Computed values

We ran r2SCAN+rVV10 on In4SnSe2S6 [R3m] and found that its total magnetic moment per atom is 0.0 μB per atom. When AgZrO$_3$ [P$\bar{1}$] is calculated with r2SCAN meta-GGA, the calculated band gap is 0.4 eV. We ran r2SCAN+rVV10 on the (311) surface of RbBaPdTaO6 [F-43m] (remark: may be polar) and found that its surface energy per unit area is 1.4 J/m^2. When VO(NO$_3$)$_3$ [P2$_1$/c] is calculated with G0W0 with the Bethe-Salpeter equation (from r2SCAN), the calculated E$_g$^opt (G0W0+BSE) is 3.58 eV, the lowest zero-momentum exciton energy E$_X$ (G0W0/BSE) is 3.61 eV and the calculated exciton binding energy included in the optical gap is 2.70 eV.